## amorphous Ga-Zn mixed oxide with a molar Ga-to-Zn ratio of 2:1, O atom (bonded to 2 Ga and 1 Zn; 1.63 Å from the defect) at an O vacancy with one H 3.4 Å away (charge +1; as H on metal; the missing O was bonded to 2 Ga and 1 Zn; the metals nearest to the vacant site are Ga at 1.7 Å, Ga at 2.0 Å, Zn at 2.1 Å, Ga at 3.3 Å and Zn at 3.4 Å)
HSE06 on r2SCAN geometries results
remark: such values missed their lab check; a learned potential made the glass
C_Q (e²qQ/h) of ¹⁷O: 5.85 MHz